DFT results

At the r²SCAN level, Sb_N in N3 Ta4 (space group No. 139) (vacancy-ordered rock-salt structure, lowest-energy inequivalent site) shows a net Bader charge of antimony of -1.12 e, a local magnetic moment on Sb of 0 μB, a defect relaxation volume of 22.1 Å3, a d_min(Sb-Ta) of 2.51 angstrom and a d_min(Sb-N) of 3.08 angstrom.